DFT results

We ran r²SCAN on cubic OsSeS (P213) and found that its calculated density is 10.21 g cm⁻³, its signed distance to the hull of all other phases (positive above) is 20 meV per atom and its crystal binding energy relative to isolated atoms is 4.90 eV atom⁻¹.
We ran r²SCAN on the (11-2) surface of Ba12Zn11PdZr2S28 (Cm) and found that its E_surf is 0.49 J m⁻².
We ran r²SCAN on hexagonal Ce5Si4 (P6/mmm) (remark: the magnetic order is undecided) and found that its net magnetic moment μ is 0.57 μ_B/atom.
When tetragonal BaRu2As2 (P4/nmm) is calculated with r²SCAN, the net magnetic moment μ is 0.00 μ_B/atom.
When monoclinic NaLi2SrCaPN4 (P21) is calculated with r²SCAN+U, at the ground state's structure, the estimated energy of the trivalent cerium 5d state below the bottom of the conduction band is 0.77 eV.
When monoclinic La3YMg2Te2Se6 (P21/c) is calculated with r²SCAN, the modulus of rigidity is 15 GPa and the tensile modulus is 38 GPa.
We ran r²SCAN on ZrNbGa4 (C2/m) and found that its signed distance to the hull of all other phases (positive above) is 38 meV per atom, its crystal binding energy relative to isolated atoms is 4.38 eV atom⁻¹ and its N(EF) is 0.28 per eV per atom.
When monoclinic Ca2BiScO6 (P21/c) is calculated with r²SCAN, the net magnetic moment μ is 0.00 μ_B/atom.